monoclinic HfO₂ [P2₁/c, #14], F_{O}–v_{O}, on O bonded to 3 Hf at 2.08 Å on average and O bonded to 3 Hf at 2.08 Å on average, magnetization 1 μB per cell at charge +2 and 0 μB per cell at charge +1, not the lowest-energy form at charge +1 by r²SCAN (remark: the pair isn't bound at some charges; this method missed its lab check) => (2+/+) level relative to the valence band maximum 3.20 eV, (2+/+) level's depth below the conduction band minimum 1.39 eV
clean a-InGaZnO₄ slab, C atom (bonded to 2 H, O and C; C-O 1.41 Å, C-C 1.51 Å; one of 3 alike) of intact adsorbed Si(OEt)4, adsorbed at a surface density of 0.86 × 10¹⁴ per cm² by r²SCAN+rVV10 (remark: one small patch, and a learned potential made the glass; at best metastable, as a reacted form is lower) => bond length d(C-H) 1.10 Å, height above the topmost non-hydrogen atom of the adsorbate-free surface 2.1 Å
amorphous SiO2 with 4.1 OH per nm², reaction OH* + CF3COOH → O2CCF3* + H2O (surface group's replacement), 1.45 nm² cell by RPBE//r²SCAN+rVV10 (remark: not checked against measurements; one patch of a glass that a learned potential made) => precursor-state adsorption energy before reaction (negative = bound) -0.09 eV, ΔE_rxn from the separated reactants to the separated products 0.26 eV, reaction energy at the most stable site found, from separated reactants to separated products 0.26 eV, energy of reaction from isolated reactants to adsorbed products, before any product desorbs 0.06 eV, desorption energy of the gaseous product 0.21 eV
beta-Si₃N₄ [P6₃/m, #176], point defect Re_{Si}, most stable configuration of each charge state by DD-r²SCAN (remark: the supercell may bias an open shell's anisotropy; not checked against measurements) => lowest eigenvalue of the elastic dipole tensor in charge state 0 (positive for lattice expansion) 5.3 eV, middle principal value of the elastic dipole tensor Pij at q = 0 (positive = expands the crystal) 15.8 eV, largest principal value of the elastic dipole tensor in charge state 0 (positive for lattice expansion) 19.2 eV